Computed values

We ran PBEsol+D3(BJ) on a sheet of Sb4Se5S (remark: doubtful: it includes the strain energy of another functional's geometry) and found that its E_mix (reference: Sb₂S₃ and Sb₂Se₃ sheets of the same type) is -5.273 meV/atom.
When a free-standing 2D crystal of S3 Sb4 Se3 is calculated with PBE+D3 (remark: doubtful: the cell and its end members may not have kept one structure), the E_mix (reference: Sb₂S₃ and Sb₂Se₃ sheets of the same type) is 6.427 meV/atom.